Within MACE-MPA-0 (machine-learned potential), HfNbSiGeO8 (Cm, monoclinic) is found to have a formation energy of -2.61 eV per atom.
A two-dimensional crystal of Pb3GeSe4 was studied in DFT-LDA, where its formation energy equals -0.05 eV per atom.
Within GGA-PBE, InAlPAs (Pmm2, orthorhombic) is found to have a formation energy of -0.38 eV per atom.
Within GGA-PBEsol, KBiNb2O6 (P4/mmm, tetragonal) is found to have a formation energy of -2.12 eV per atom.
Within PET-OMAD-S (machine-learned potential), TaNbRu2 (P4/mmm) is found to have a formation energy of -0.26 eV per atom.
Within DFT-LDA, HfZrSn2O8 (Pmmm) (remark: doubtful: it includes the strain energy of another functional's geometry) is found to have a formation energy of -2.96 eV per atom.
Within r²SCAN, GaAlN2 (P3m1, trigonal) is found to have a formation energy of -1.14 eV per atom.
Within r²SCAN, Sn3Hf3P5N3 (P-6, hexagonal) is found to have a formation energy of -0.38 eV per atom.
GaAlBP3 (P3m1, trigonal) was studied in PET-MAD-S 1.6 (machine-learned potential), where its formation energy equals -0.33 eV per atom.
Within SCAN, CoPd (Pm-3m, cubic) (remark: doubtful: it includes the strain energy of another functional's geometry) is found to have a formation energy of 0.01 eV per atom.
Within r²SCAN, Mn3PtAs (P-4m2) is found to have a formation energy of -0.15 eV per atom.
Within SevenNet-l3i5 (machine-learned potential), NiCuIn (P3m1) is found to have a formation energy of -0.03 eV per atom.
rocksalt BN was studied in DFT-LDA, where its formation energy equals 0.10 eV per atom. When BN (phase not stated) is measured, the formation enthalpy is -59.97 kcal/mol (298 K, crystalline, fluorine bomb calorimetry).
VTiSi (F-43m, cubic) was studied in GGA-PBEsol, where its formation energy equals 0.45 eV per atom.
CaMgTi2P4 (P4/mmm) was studied in r²SCAN, where its formation energy equals -0.86 eV per atom.
Within TPSS, TiTaGe2Si2 (F222) is found to have a formation energy of -0.46 eV per atom.
Within DFT-LDA, InAlSe3 (P63/mmc, hexagonal) (remark: doubtful: it includes the strain energy of another functional's geometry) is found to have a formation energy of -0.57 eV per atom.
Au2Ni3In2 (Cm, monoclinic) was studied in WC (remark: doubtful: it includes the strain energy of another functional's geometry), where its formation energy equals -0.03 eV per atom.
CuPt-ordered Ga2PAs (R3m, rhombohedral) was studied in GGA-PBEsol, where its formation energy equals -0.35 eV per atom.
Ge4Si3C (P3m1) was studied in DFT-LDA (remark: doubtful: it includes the strain energy of another functional's geometry), where its formation energy equals 0.34 eV per atom.
Within GGA-PBEsol, Sb2Ga2PAs3 (Cm) is found to have a formation energy of -0.06 eV per atom.
Within rev-vdW-DF2, W3ReS2Se6 (P3m1, trigonal) is found to have a formation energy of -0.53 eV per atom.
Within r2SCAN+rVV10, SbNbCl4I4 (Pmmm, orthorhombic) (remark: doubtful: it includes the strain energy of another functional's geometry) is found to have a formation energy of -0.96 eV per atom.
211 MAX phase Cr2AlC was studied in GGA-PBEsol, where its formation energy equals -0.23 eV per atom.
Within PBE+U, Sr3MnRhO6 (C2/c, monoclinic) is found to have a formation energy of -2.50 eV per atom.
Zr6CAs5 (C2/m, monoclinic) was studied in GGA-PBEsol, where its formation energy equals -1.11 eV per atom.
Within GGA-PBE, a two-dimensional crystal of WTe2 (remark: doubtful) is found to have a formation energy of -0.06 eV per atom.
ScB7N8 (Imm2, orthorhombic) was studied in PET-OMAD-S (machine-learned potential) (remark: doubtful: it includes the strain energy of another functional's geometry), where its formation energy equals -0.78 eV per atom.
Within r²SCAN, ScTaO4 (I41md, tetragonal) is found to have a formation energy of -3.48 eV per atom.
Ag5CuGe2 (Pmm2, orthorhombic) was studied in r²SCAN (remark: doubtful: it includes the strain energy of another functional's geometry), where its formation energy equals 0.16 eV per atom.
Within r²SCAN, Pb2ZrTiO6 (Pmm2, orthorhombic) (remark: doubtful: it includes the strain energy of another functional's geometry) is found to have a formation energy of -2.66 eV per atom.
Within PET-OMAD-S (machine-learned potential), GaInAsSb (C2/m, monoclinic) is found to have a formation energy of 0.02 eV per atom.